Calculated properties

HSE06 (partly with r²SCAN force constants) + T-matrix and Boltzmann transport predicts that Ca on Ga's site in beta-Ga2O3 (C2/m) (octahedral Ga site, charge -1, no free-carrier scattering, 1e20 defects/cm³, averaged over directions) (remark: the same calculation in r2SCAN missed its lab check on dopants that give free carriers; the defect's scattering is probably a little low; probably a little high, from the phonon mesh) has a decrease in the lattice contribution to the thermal conductivity at room temperature of 8.9 % and a defect-induced thermal resistivity at room temperature of 6.0 m K/kW.
r²SCAN+rVV10 gives the surface of amorphous InGaZnO4, initially clean, on which O atoms at an areal density of 3.4 nm⁻² have each been replaced with 2 F (1.16 nm² surface cell) (remark: a rebuilt layer, which a real surface needn't reach; from a provisional projection; one patch of a glass that a learned potential made) an initial-state average ICOHP of the back bonds to O left unbroken, for surface Ga that gains 1 added F neighbours of -5.84 eV and a mean ICOHP of remaining gallium–oxygen back bonds after the modification at surface Ga attached to 1 added F of -6.33 eV.
PBE0-D3(BJ)/SMD//B3LYP-D4 with 12 explicit outer waters predicts that the displacement of 2 H2O from [Co(H2O)6]²⁺(aq) by C2H6O2(aq) to form [Co(C2H6O2)(H2O)4]²⁺(aq) (ligand, in any protonation state: ethylene glycol) (remark: the same calculation in ωB97M-V/SMD missed its lab check; the method's mean absolute error on like measurements is 2.2 log units; a structure keeps a stray imaginary mode) has a base-10 logarithm of the binding constant K at 25 °C of 1.4.
r²SCAN-D4//ωB97X-D3(BJ) gives the gas-phase dissociative ionization e⁻ + InMe(SMe) → InMe + SMe⁺ + 2 e⁻ (remark: not checked against measurements) a thermochemical reaction threshold ΔE(0 K) of 10.77 eV.
ωB97X-D3(BJ) gives gaseous SiCl2(OEt) (name: dichloro(ethoxo)silicon) a Hirshfeld spin population on the ethoxy ligand of 0.11.
RPBE//rev-vdW-DF2 gives the reaction cyclo[CH(SiH3)CHCHCHCH]* → cyclo[CH(SiH2)CHCHCHCH]* + H* on Si-terminated C54-TiSi2(111) a transition-state energy relative to the gas-phase reactant of 0.52 eV.
RPBE//r²SCAN+rVV10 predicts that the reaction iPrOH → OiPr* + H* (by O-H scission; iPrOH = isopropanol) on clean Mo(110) (1.12 nm² supercell) (remark: r2SCAN+rVV10 missed its lab check on barriers) has a transition-state energy relative to the adsorbed state of 0.38 eV and a ΔE‡ relative to the separated reactants of 0.25 eV.
ωB97M-V//ωB97X-D3(BJ) predicts that the gas-phase dissociation Se(SiMe3)F⁻ (rearranged) → Se(SiMe3)⁻ + F (remark: not checked against measurements) has an energy of dissociation at 0 K of 2.96 eV.
r²SCAN + Boltzmann transport with a constant mean free path gives CaIr2B2 (Fddd) (r2SCAN-optimized geometry with lattice parameters a < b < c) (remark: this method missed its lab check; the mean Hall coefficient's sign depends on the scattering that is assumed; the bands' parts of the mean Hall coefficient nearly cancel, so unequal scattering could change even its sign; so anisotropic that a polycrystal's value can lie far from the mean) a low-field ordinary Hall constant at 295 K for a field applied along the a direction (positive if hole-like) of 17.8 ×10⁻¹⁰ m³/C, a 295 K ordinary Hall coeff. (low field, B along b, − for electrons, + for holes) of 8.05 ×10⁻¹⁰ m³/C, a normal Hall coefficient at 295 K in a weak magnetic field parallel to c (negative for n-type conduction) of -10.4 ×10⁻¹⁰ m³/C and a direction-averaged ordinary low-field Hall coefficient RH at 295 K (negative for electrons) of 5.17 ×10⁻¹⁰ m³/C.
PBEsol at r²SCAN's lattice predicts that Zn at the Al position complexed with C at the Al position in α-alumina (charge +2, C1 symmetry, local vibrational mode: the highest of 3, mainly a stretch of O-C) (remark: its lab check passed, but had no case like this) has a mode frequency (harmonic) of 1432 1/cm.
PBEsol + Boltzmann transport gives hcp Ru(10-10) with 7.6 O atoms per nm², deposited at random and annealed (mean of 2 samples, cut with its top layer 0.78 Å above the next, 92 Å² surface cell) (remark: the same calculation in r2SCAN missed its lab check; the samples are probably one ordered structure) a non-specularity 1 − p of electron scattering (0 if specular) of 0.798, a surface-scattering contribution to the resistivity–thickness product per surface, thick-film limit, averaged over current directions of 5.41 μΩ cm nm, a resistivity increase due to surface scattering times film thickness, per surface, for thick films carrying current along [1-210] of 7.07 μΩ cm nm and a resistivity increase due to surface scattering times film thickness, per surface, for thick films carrying current along [0001] of 3.75 μΩ cm nm.
binary-encounter-Bethe (BEB) theory on Hartree-Fock orbitals with an ωB97M-V threshold gives gaseous Fe(C4H6)(CO) (name: (butadiene)(carbonyl)iron) (remark: not checked against measurements; Hartree-Fock's electronic state may differ from DFT's; spin-contaminated) an electron-impact ionisation rate coefficient for Maxwellian electrons at kT = 2 eV of 7e-16 m³/s, an electron-impact ionisation rate coefficient for Maxwellian electrons at kT = 3 eV of 3.9e-15 m³/s, an electron-impact ionisation rate coefficient for Maxwellian electrons at kT = 5 eV of 2e-14 m³/s and an electron-impact ionisation rate coefficient for Maxwellian electrons at kT = 10 eV of 9.6e-14 m³/s.
ωB97M-V//ωB97X-D3(BJ) gives gaseous Ge(CH2tBu)Cl2 (name: dichloro(neopentyl)germanium) (remark: not checked against measurements) an AIE of 7.26 eV.
DD-PBE0 on HSE06 geometries gives a Zr monovacancy in monoclinic zirconia (charge -3, spin 1/2, about C1 symmetry, nucleus: Zr with 7 O at 2.04 to 2.29 Å, 2.06 Å from the atom with the most spin) (remark: this charge is never the stable one; the sign means little, as η is near 1) a quadrupole interaction constant eQV_zz/h for zirconium-91 of 24.2 MHz.
ωB97X-D3(BJ) gives gaseous TiCl(OH)3⁻ (doublet, anion of: chlorotrihydroxotitanium) a largest oxygen–titanium–oxygen bond angle of 117 °.
PBEsol ΔSCF on r²SCAN+rVV10 geometries predicts that a C atom (in C4H9O; bonded to 2 H, O and C) of reacted butanal (turned into C4H9O (with H from the slab, on Si)) on Si(100)-(2×1):H with H–Si–Si–H dimers (0.85 nm⁻² coverage) (remark: not checked against measurements; other products may be lower) has a core-level C 1s binding-energy shift (relative to C bonded to H, O and C in gaseous butanal) of -2.93 eV.
ωB97X-D3(BJ) predicts that gaseous SnCl3(OtBu)⁺ (doublet, cation of: (tert-butoxo)trichlorotin) (remark: the ion is at best metastable) has a Hirshfeld charge on Sn of 0.68 e, a least positive Hirshfeld partial charge among the chlorine atoms of -0.06 e, a most positive stockholder (Hirshfeld) charge of any Cl atom of -0.05 e, a Hirshfeld charge on the tert-butoxide ligand of 0.50 e, a Sn Hirshfeld spin population of 0.01 and a lowest Hirshfeld atomic spin density among the Cl atoms of 0.00.
transition-state theory on optB88-vdW//r²SCAN+rVV10 predicts that the reaction Ru(PhEt)(Et-chd) → Ru(PhEt)* + Et-chd (Ru(PhEt)(Et-chd) = (1-ethyl-1,4-cyclohexadiene)(ethylbenzene)ruthenium) on amorphous Ta2O5 with 4.7 OH/nm² (in-plane cell area 1.27 nm², pressure of the gas 10 Pa) (remark: r2SCAN+rVV10 missed its lab check on sticking probabilities; a lower path may exist; a structure isn't fully relaxed; one patch of a glass that a learned potential made; the saddle may be that of another motion; the slab has a lower form; with estimated vibrations) has a log10 of the net rate per site in s⁻¹ at 150 °C, for this reaction in the absence of competing ones of -19.7, a log10 of the net rate per site in s⁻¹ at 250 °C, for this reaction in the absence of competing ones of -13.9, a log10 of the net rate per site in s⁻¹ at 350 °C, for this reaction in the absence of competing ones of -11.7 and a log10 of the net rate per site in s⁻¹ at 450 °C, for this reaction in the absence of competing ones of -10.5.
scalar-relativistic r²SCAN gives a free pair of neutral germanium and hafnium atoms (lowest state found, φ defined by V(r) = (Z_1Z_2e²/4πε_0r)φ(r)) (remark: not checked against measurements; lacks spin-orbit coupling, which matters here) a screening function at r = 1.6 Å of 0.000515, a screening function at r = 1.8 Å of 0.000142, a screening function at r = 2 Å of -6.01e-05 and a screening function at r = 2.2 Å of -0.000157.
RPBE ΔSCF on r²SCAN+rVV10 geometries gives a C atom (bonded to 3 H and N; C-N 1.44 Å) of intact adsorbed Al(NMe2)3 on bare (110) face of NiAl (1.08 nm⁻² coverage) (remark: not checked against measurements; the hole is probably overscreened in this small cell) a core-level C 1s binding-energy shift (relative to C bonded to 3 H and N in gaseous Al(NMe2)3, after adding the adsorbate-free surface's work function) of -1.30 eV.
transition-state theory on optB88-vdW//r²SCAN+rVV10 predicts that tetrakis(dimethylamido)hafnium adsorbed on a full inhibitor layer of diethyl sulfide (bound by Et2S → C2H5S* + C2H5*; 2.7 per nm²) on clean W(110) (in-plane cell area 1.48 nm², pressure of the gas 10 Pa) (remark: not checked against measurements; with estimated vibrations) has a log10 of the equilibrium fractional coverage of the molecular (non-dissociated) precursor state at 250 °C, ignoring its reactions of -7.1.
HSE06 ΔSCF on r²SCAN+rVV10 geometries gives a surface Hf atom (bonded to 5 O, and to O of the adsorbate; 1.6 Å below the adsorbate-free surface's top heavy atom) beside intact adsorbed CF3COOH on monoclinic HfO2(-111) hydroxylated to 2.3 bridged and 2.3 terminal OH groups/nm² (0.76 nm⁻² coverage) (remark: its lab check passed, but had no case like this; its calibration, in a metal, may not carry over; at best metastable, as a reacted form is lower; a bond of the surface opens; less sure for a transition metal in a compound) a Hf 4f7/2 binding energy (referenced to the vacuum level of the adsorbate-free surface, calibrated to one measured line) of 21.28 eV.
r2SCAN meta-GGA predicts that an O atom (neighbours Ga at 1.89 Å (which has 4 O), Ga at 1.91 Å (4 O), Zn at 1.99 Å (3 O), Zn at 2.18 Å (4 O); 3.34 Å from the defect) at an O vacancy (charge +1; the missing O was bonded to 2 Ga and 1 Zn; nearest metals Zn at 1.9 Å, Ga at 2.1 Å, Ga at 2.3 Å, Ga at 3.2 Å and Zn at 3.2 Å) in amorphous Ga-Zn oxide (Ga:Zn = 1:1) (remark: a learned potential made the glass; it may ionize in a larger cell; this form is never the stable one in HSE06) has a s-orbital spin population in the atom's PAW sphere of 0.010 electrons and a p component of the local spin magnetization in the PAW sphere of 0.030 electrons.
r²SCAN+rVV10 predicts that RuCpEt(CO)2 adsorbed on amorphous SiO2 with 2.1 OSiMe3 and 2.1 OH per nm² (adsorbed without dissociation, 0.69/nm²) (remark: one small patch, and a learned potential made the glass; the surface is metastable, as it has a lower form) has a shortest nonbonded distance from H of the adsorbed species to O of the substrate surface of 2.50 Å.